Simulation summary

- TaNb2Ag6 in R-3m: vdW-DF-C09 (remark: doubtful: it includes the strain energy of another functional's geometry) formation enthalpy 0.25 eV per atom